Q: What does LDA give for ZnBiI (Cmcm)?
A: The volume per atom is 34.1 Å^3/atom.

Q: What does PBEsol+SOC give for Fe2MnPd (Cmmm) (remark: not the ground state)?
A: The density of electronic states g(E) within roughly 0.2 eV on either side of the Fermi level is 1.470 states/eV per atom, the maximum local spin moment is 2.671 μ_B and the magnitude of the largest atomic orbital magnetic moment is 0.056 μ_B.

Q: What does LDA give for trigonal Al4N3P (No. 156) (at 12 GPa)?
A: The volume per atom is 11.4 Å^3/atom.

Task: estimate the HSE06 result for triclinic Hg4Pb2Se3S3 (No. 1) (remark: doubtful: it relaxed to a cell whose proportions differ from the given one's by over 8%).
Answer: CBM effective mass 0.82 m_0

Q: What does r2SCAN give for rhombohedral SnCaAg2Cl6 (No. 146)?
A: The lowest zone-center optical phonon frequency (negative if imaginary) is 41.98 cm-1, the ε_∞ (isotropic average) is 3.696, the zero-frequency electronic refractive index (directional average) is 1.923 and the birefringence n_∥ − n_⊥ relative to the optic axis is -0.024.

Task: estimate the MACE-MPA-0 (machine-learned potential) result for SrSiTeO6 (P-6c2).
Answer: Hill shear modulus 50.94 GPa, VRH-averaged elastic modulus E 132.2 GPa, elastic tensor component C11 250.0 GPa, elastic tensor component C12 106.6 GPa, elastic tensor component C13 42.23 GPa and elastic tensor component C33 152.1 GPa

Q: What does PBEsol give for tetragonal LiCsCl2 (No. 129)?
A: The volume per atom is 27.4 Å^3/atom.

Q: What does PET-OMAD-S (machine-learned potential) give for hexagonal MgNaP (No. 187)?
A: The volume per atom is 23.8 Å^3/atom.

Q: What does HSE06 give for monoclinic GaAlTe3 (No. 9) (biaxially strained by -1% in the (100) plane)?
A: The a-axis length is 7.437 angstrom, the b is 12.53 angstrom, the lattice parameter c is 7.350 angstrom, the mass per unit volume is 4.984 g/cm^3, the average nearest-neighbor distance ⟨d_NN⟩ is 2.589 angstrom and the minimum first-shell coordination distance d_min of Te is 2.548 angstrom.

Task: estimate the r2SCAN result for SrMgAu2In2 (P-3m1).
Answer: lowest zone-center optical phonon frequency (negative if imaginary) 44.55 cm-1

Q: What does LDA give for monoclinic Zn3Cd2O5 (No. 8) (remark: doubtful: it includes the strain energy of another functional's geometry)?
A: The heat of formation is -1.49 eV/atom.

Task: estimate the SevenNet-l3i5 (machine-learned potential) result for tetragonal Fe2Ba2OSe2F2 (No. 139).
Answer: lowest zone-center optical phonon frequency (negative if imaginary) 72.49 cm-1